Formula, Symmetry, Case, Method, Unrelaxed formation energy [eV], Change of net moment [μB]
Ba2ScO4, I4/mmm, "neutral Sc vacancy, Sc-rich", DFT (r2SCAN), 14.00, 1